Task: estimate the LAK on r²SCAN geometries result for an In atom (bonded to 6 O; 3.97 Å from the defect) at an O vacancy holding one H (charge -1; as H on metal; the missing O was bonded to 2 In and 2 Ga; nearest metals Ga at 2.1 Å, In at 2.4 Å, Ga at 2.4 Å, In at 2.8 Å and In at 3.2 Å) in amorphous InGaZnO4 cooled from the melt at 270 K/ps (remark: such values missed their lab check, which had only other elements; a learned potential made the glass; it may ionize in a larger cell; metals trap two of the electrons, and in HSE06 such forms are almost never as stable as charge +1; includes a lasting rearrangement of the glass).
Answer: ¹¹⁵In quadrupolar coupling constant C_Q 185 MHz